An O atom (bonded to 2 In and 2 Zn; 2.53 Å from the defect) at an O vacancy with one H 3.4 Å away (charge -1; as H on metal; the missing O was bonded to 3 In and 1 Zn; the metals nearest to the vacant site are In at 1.7 Å, Zn at 2.0 Å, Zn at 2.2 Å, Zn at 2.7 Å and Zn at 3.0 Å) in amorphous indium zinc oxide with an atomic In:Zn ratio of 1:3 was studied in r2SCAN (remark: such values missed their lab check; a learned potential made the glass; it may ionize in a larger cell; metals trap two of the electrons, and in HSE06 such forms are almost never as stable as charge +1), where its ¹⁷O quadrupolar coupling constant C_Q equals -2.81 MHz and its EFG tensor asymmetry equals 0.28.
An O atom (bonded to 1 Ga and 2 Zn; to 1 In, 1 Ga and 2 Zn without the defect; 3.29 Å from the defect) at two interstitial H from a split H2 (charge 0; as one H on metal and a hydroxyl; the metals nearest to either H are Zn at 1.6 Å, Ga at 2.5 Å, Zn at 2.5 Å, Ga at 3.2 Å and In at 3.7 Å) in low-density non-crystalline InGaZnO<sub>4</sub> (mass density 4.75 g/cm³) was studied in LAK on r2SCAN geometries (remark: such values missed their lab check; a learned potential made the glass), where its ¹⁷O quadrupolar coupling constant C_Q equals 3.38 MHz.
O<sub>3</sub>* → O<sub>2</sub>* + O* on Ru(0001) precovered with 2.9 PF<sub>3</sub>/nm² (surface cell area 1.02 nm²) was studied in harmonic transition-state theory on rev-vdW-DF2 (remark: this method missed its lab check on clean surfaces' barriers; an adsorbed state may be short-lived; only a state on top of the layer, and a chemisorbed one may have been missed; it may split as it lands; no saddle was found on the path), where its log10 of the forward rate constant in s⁻¹ at 200 °C equals 12.7, its log10 of the forward rate constant in s⁻¹ at 300 °C equals 12.9 and its log10 of the forward rate constant in s⁻¹ at 400 °C equals 13.1.
Within r2SCAN molecular dynamics, a struck N lattice atom in disilicon dinitride oxide (Si<sub>2</sub>N<sub>2</sub>O) (sinoite lattice with c < b < a, 3-fold Si-coordinated site, cell size 200 atoms, temperature 0 K, [0.71 -0.33 1] knock-on, 32° off the vector to a bonded neighbour, Si atom 1.4 Å ahead with a lateral offset of 0.9 Å, one simulation with 29.7 eV transferred to the struck atom) is found to have a final N<sub>vac</sub>(N) of 1, a final N<sub>vac</sub>(O) of 0.00, a final N<sub>vac</sub>(Si) of 0.00, a final N<sub>int</sub> + N<sub>off</sub>-site + N<sub>antisite</sub> of 2, a number of same-species replacements of 0.00 and a final PKA displacement of 5.6 Å.